Calculated properties

Formula; Symmetry; System; Functional; Remark; Result
alpha-Al2O3; R-3c; Cl on O's site next to F on O's site, charge +1, spin 1/2, about C1 symmetry, nucleus: F with 2 Al at 1.77 to 1.81 Å, part of the defect, 2.51 Å from the atom with the most spin; r²SCAN on HSE06 geometries; this charge is never the stable one; site spin magnetisation (Voronoi-cell integration) 0.146 electrons
4H-silicon carbide; -; S_C-S_C, 4H polytype, charge +1, spin 1/2, on the hexagonal site of C and the quasi-cubic site of C, about Cs symmetry, nucleus: Si with 3 C at 1.84 to 1.86 Å and 1 S at 2.29 Å, with the most spin; PBEsol on HSE06 geometries; -; site spin magnetisation (Voronoi-cell integration) 0.190 electrons
ferroelectric orthorhombic hafnia; -; Zr_Hf-C_O, charge -1, spin 1/2, on the O site with 4 Hf at a mean 2.18 Å, about C1 symmetry, nucleus: Hf with 6 O at 2.08 to 2.31 Å and 1 C at 2.22 Å, 2.22 Å from the atom with the most spin; HSE06; "this charge is never the stable one; the electron may be partly the host's own"; "site spin magnetisation (Voronoi-cell integration) 0.041 electrons; site-projected net spin of s character (PAW sphere) 0.002 electrons; N_p↑ − N_p↓ in the atom's PAW sphere 0.006 electrons; integrated d spin density inside the atomic PAW sphere 0.029 electrons"
hexagonal lanthana; P-3m1, no. 164; Sr_La-Hf_La, charge +1, spin 1/2, about C1 symmetry, nucleus: La with 7 O at 2.34 to 2.80 Å, 2.8 Å from the atom with the most spin; HSE06; a lower, rearranged state exists; "site spin magnetisation (Voronoi-cell integration) -0.007 electrons; N_p↑ − N_p↓ in the atom's PAW sphere -0.001 electrons; integrated d spin density inside the atomic PAW sphere -0.003 electrons; f-projected spin magnetization within the atom's PAW sphere -0.001 electrons"
diamond cubic silicon; -; Te_Si-B_Si, charge 0, spin 1/2, about Cs symmetry, nucleus: Si with 3 Si at 2.33 to 2.34 Å and 1 Te at 2.66 Å, with the most spin, mean of 2 alike; HSE06; "the cell is far too small for this state; sensitive to the k-mesh"; "site spin magnetisation (Voronoi-cell integration) 0.083 electrons; site-projected net spin of s character (PAW sphere) 0.002 electrons; N_p↑ − N_p↓ in the atom's PAW sphere 0.026 electrons; integrated d spin density inside the atomic PAW sphere 0.001 electrons"
m-zirconium dioxide; -; Ni_Zr center, charge 0, spin 1, about C1 symmetry, nucleus: O with 3 Zr at 2.05 to 2.20 Å, 4.08 Å from the atom with the most spin; r²SCAN on HSE06 geometries; a lower, rearranged state exists; site spin magnetisation (Voronoi-cell integration) 0.055 electrons
zinc-blende SiGe; F-43m; Sn on Ge's site next to a vacancy of Si, an ordered alloy, charge +1, spin 1/2, about Cs symmetry, nucleus: Si with 3 Ge at 2.39 to 2.44 Å and 1 Sn at 2.71 Å, 4.37 Å from the atom with the most spin, mean of 2 alike; DD-PBE0 on HSE06 geometries; sensitive to the k-mesh; site spin magnetisation (Voronoi-cell integration) 0.012 electrons
hafnon (hafnium orthosilicate); -; F_O-B_Si, charge +1, spin 1/2, about Cs symmetry, nucleus: Si with 4 O at 1.62 to 1.63 Å, 3.2 Å from the atom with the most spin; r²SCAN on HSE06 geometries; -; site spin magnetisation (Voronoi-cell integration) -0.001 electrons